Simulation summary

Within r2SCAN meta-GGA, a Ga atom (bonded to 4 O at 1.85 to 1.87 Å) in amorphous 1:1:2 indium-gallium-zinc oxide (quenched sample no. 7, free of defects) (remark: such values missed their lab check; a learned potential made the glass) is found to have a quadrupole coupling C_Q of ⁷¹Ga of -6.6 MHz and a field-gradient asymmetry η of 0.40.

A Ga atom (bonded to 5 O; 3.95 Å from the defect) at interstitial H (charge +1; as a hydroxyl; nearest metals Ga at 2.4 Å, Ga at 2.4 Å, Ga at 2.6 Å, Zn at 2.7 Å and Zn at 3.1 Å) in amorphous Ga-Zn oxide (Ga:Zn = 5:1) was studied in r2SCAN meta-GGA (remark: such values missed their lab check; a learned potential made the glass), where its quadrupole coupling C_Q of ⁷¹Ga equals 17.3 MHz and its field-gradient asymmetry η equals 0.23.